Calculated properties

| Formula | Symmetry | Case | Theory | Remark | Result |
|---|---|---|---|---|---|
| reaction Ru(cymene)(chd)(g) + 5/2 (CH3)3CNH2(g) → Ru(s) + 47/4 C2H4(g) + 5/2 HCN(g) | - | chd: 1,3-cyclohexadiene, cymene: p-cymene | CCSD(T) with measured sublimation enthalpies | - | change in enthalpy on reaction, ΔH, at 298 K 11.61 eV |
| amorphous In-Ga-Zn oxide (In:Ga:Zn = 3:1:1) | - | O atom (neighbours In at 2.12 Å (which has 5 O), In at 2.21 Å (4 O), In at 2.23 Å (6 O), In at 2.24 Å (6 O); 2.43 Å from the defect) at an O vacancy with one H 3.0 Å away (charge 0; as H on metal; the missing O was bonded to 2 In, 1 Ga and 1 Zn; the metals nearest to the vacant site are In at 2.0 Å, In at 2.1 Å, In at 2.5 Å, Zn at 2.6 Å and Ga at 3.2 Å) | LAK on r2SCAN geometries | not checked against measurements; a learned potential made the glass; this form is never the stable one in HSE06 | one-third of the trace of the ¹⁷O hyperfine tensor -62.3 MHz; smallest-magnitude ¹⁷O A-tensor principal component -49.4 MHz; principal ¹⁷O hyperfine coupling constant of intermediate magnitude -49.6 MHz; ¹⁷O hyperfine tensor eigenvalue of greatest magnitude -87.9 MHz |
| (0001) face of beta-Si₃N₄ carrying 6.0 NH₂ sites and 6.0 NH sites per nm² | - | band of the bend of CH bonded to two C and Ru (mixed with the C-C stretch of CH bonded to two C and Ru; the 3rd highest in wavenumber of 4 such; 3 modes per cell) at the reacting site after the step N-H* + Ru(EtCp)(dmpd) → N-Ru(EtCp)* + Hdmpd (dmpd = 2,4-dimethylpentadienyl), 1.5 nm² cell | r2SCAN+rVV10 | such values missed their lab check in r2SCAN+rVV10; the product may have lower forms | harmonic vibrational frequency (intensity-weighted average) 1024 cm^-1 |
| cubic Zn₄SeS₃ | No. 215 | substitutional F impurity at the Se site (FSe), an ordered alloy | r2SCAN with HSE06 band edges | this method missed its lab check | highest stable charge state 1 e; q_min (lowest stable charge state) -1 e |
| hexagonal GaN | - | complex of a F interstitial and a substitutional Ca impurity at the Ga site (Fᵢ–Ca_Ga), charge -1, spin 1/2, about C1 symmetry, nucleus: N with 4 Ga at 1.94 to 1.96 Å, 2.72 Å from the atom with the most spin | DFT-HSE06 | - | smallest-magnitude principal value of the ¹⁴N hyperfine tensor 8.08 MHz; intermediate-magnitude principal value of the ¹⁴N hyperfine tensor 8.09 MHz; largest-magnitude principal component of the nitrogen-14 hyperfine interaction 23.5 MHz; core-polarization correction to the ¹⁴N Fermi-contact hyperfine coupling -5.07 MHz |
| 4H-SiC | - | complex of a substitutional O impurity at the C site and a substitutional Al impurity at the Si site (OC–AlSi), in its lowest form at each charge | DFT-r2SCAN | not checked against measurements | charge-state -1 relaxation volume, Fermi level pinned to the valence band edge 5.7 Å3; V_rel (q = -1, EF = CBM) 5.4 Å3; dΔE_f/dε for (001) in-plane biaxial strain (positive in tension), q = -1, εF = 0 at the VBM -123 meV/%; strain derivative of the defect formation energy for uniaxial stress along [100] (tensile strain positive), charge state -1, EF at the VBM, minimum over defect orientations -133 meV/%; strain coefficient of the formation energy (tension positive) for uniaxial loading along [100] with free lateral relaxation, most positive over orientations, charge -1, Fermi level at EV 13 meV/% |
| regular Si-O bond near the interface of SiO2 on relaxed Si0.25Ge0.75(001) | - | 0.4 Å into the Si0.25Ge0.75 from interface 1, total charge 0, reaction: Si-O + H2 → Si-H + H-O | RPBE + transition-state theory with a kT/h prefactor | one path at one site in one model; the products have a lower arrangement; not checked against measurements | log10(k_rev/s⁻¹) with zero-point energy correction at 125 °C 5.6; log10(k_rev/s⁻¹) with zero-point energy correction at 400 °C 8.8 |
| zinc-blende GaP | - | complex of a H interstitial and a substitutional Mg impurity at the Ga site (Hᵢ–Mg_Ga), charge 0, atom: Mg with 1 H at 1.94 Å and 3 P at 2.39 to 2.42 Å, part of the defect | HSE06 ΔSCF on r2SCAN geometries | such values missed their lab check, which had only other elements; one k-point can split like atoms by about 0.3 eV; the frozen core may make Mg's shifts 10 to 20% too large | Mg 2p core-level binding energy shift relative to substitutional Mg on the Ga site in charge state -1 0.99 eV |
| HCOOH(ads) → CHOH(ads) + O(ads) on Mo(110) at an I precoverage of 5.3 nm⁻² | - | 1.12 nm² cell | rev-vdW-DF2 | not checked against measurements | energy change of the surface reaction, each species adsorbed on its own -1.01 eV |
| amorphous indium-zinc oxide (1:2 In:Zn) | - | O atom (bonded to 1 In and 3 Zn; 2.42 Å from the defect) at an O vacancy (charge +2; the missing O was bonded to 4 Zn; nearest metals Zn at 2.0 Å, Zn at 2.4 Å, Zn at 2.8 Å, Zn at 2.8 Å and Zn at 3.1 Å) | DFT-r2SCAN | not checked against measurements; a learned potential made the glass; includes a lasting rearrangement of the glass; without the cell's charged background, about 0.2 eV higher per unit of positive charge; with the core hole its sign may differ | O 1s BE shift (initial state only) vs. mean O BE of the defect-free film 0.36 eV; O 1s binding energy shift without final-state effects, relative to the same atom in the absence of the defect 0.39 eV |
| rutile-structured SnO₂(110) after surface fluorination to 9.3 F/nm² | - | reaction Sn* + 4 F* + 4 HNMe2(g) → Sn vacancy + Sn(NMe2)4(g) + 4 HF(g) at a top Sn atom (originally bonded to 5 O and 1 F), 1.29 nm² cell | RPBE//r2SCAN+rVV10 | r2SCAN+rVV10 missed its lab check on which materials etch; sensitive to the slab's thickness | overall reaction energy, normalized per atom removed 5.62 eV |
| clean rutile-TiO₂(110) slab | - | surface O atom (bonded to H and 2 Ti; donating an H bond to N; level with the adsorbate-free surface's top heavy atom) beside the adsorbed product of the step N2H4 → NHNH2* + H* (N2H4 dissociates at a bond to H), coverage 0.87 per nm² | r2SCAN ΔSCF on r2SCAN+rVV10 geometries | the product may have lower forms | O 1s BE (vs. E_vac of the adsorbate-free surface, one-point calibration to experiment) 537.10 eV; O 1s binding energy shift relative to the substrate peak 1.04 eV; O 1s core-level shift excluding final-state screening, relative to the same line of the substrate -0.07 eV; final-state contribution to the O 1s core-level shift relative to the substrate peak 1.11 eV |
| H-covered Si(110) (one H on each first-layer Si) after incorporating 3.2 HF units per nm² of surface | - | recoil ejection of SiH2F from the surface, kick along the outward normal to the group SiH2F as a whole, which has 1 Si-Si bond to the surface and whose Si lies 0.95 Å below the highest atom, 1.25 nm² cell at 0 K, one trajectory after a recoil of 5.3 eV | r2SCAN molecular dynamics | - | kinetic energy of the SiH₂F centre-of-mass motion normal to the surface after 11.8 fs 4.65 eV; kinetic energy of the SiH₂F centre-of-mass motion normal to the surface after 23.8 fs 3.66 eV; kinetic energy of the SiH₂F centre-of-mass motion normal to the surface after 38.8 fs 2.62 eV; kinetic energy of the SiH₂F centre-of-mass motion normal to the surface after 55.3 fs 1.74 eV; kinetic energy of the SiH₂F centre-of-mass motion normal to the surface after 77.8 fs 0.92 eV; kinetic energy of the SiH₂F centre-of-mass motion normal to the surface after 109.3 fs 0.47 eV |
| amorphous phase of In-Ga-Zn-O with 2:3:1 cation stoichiometry | - | O atom (bonded to 3 In and 1 Ga; 3.60 Å from the defect) at interstitial H (charge +1; as a hydroxyl; nearest metals Ga at 2.5 Å, In at 2.7 Å, In at 2.9 Å, Zn at 3.1 Å and Ga at 3.1 Å) | DFT-r2SCAN | not checked against measurements; a learned potential made the glass; without the cell's charged background, about 0.2 eV higher per unit of positive charge; with the core hole its sign may differ | O 1s BE shift (initial state only) vs. mean O BE of the defect-free film 0.42 eV; O 1s binding energy shift without final-state effects, relative to the same atom in the absence of the defect -0.05 eV |
| zinc-blende SiGe | - | complex of an O interstitial and a F interstitial (Oᵢ–Fᵢ), an ordered alloy, charge 0, spin 1/2, about Cs symmetry, nucleus: F with 1 Si at 1.69 Å, part of the defect, 4.48 Å from the atom with the most spin | DFT-HSE06 | this charge is never the stable one; sensitive to the k-mesh | Voronoi spin population of the atom 0.010 electrons; site-projected net spin of p character (PAW sphere) 0.007 electrons |
| hexagonal Al₃Y | No. 194 | 0.2 at.% excess Al | PBEsol + transition-state theory with r2SCAN vibrations | the same calculation in r2SCAN missed its lab check on diffusion in compounds; a lower path may exist | log₁₀ of the c-axis Y diffusivity for net mass transport (not the tracer diffusivity) in cm²/s at 100 °C -48.6; log₁₀ of the c-axis Y diffusivity for net mass transport (not the tracer diffusivity) in cm²/s at 300 °C -32.2; log₁₀ of the c-axis Y diffusivity for net mass transport (not the tracer diffusivity) in cm²/s at 400 °C -27.7 |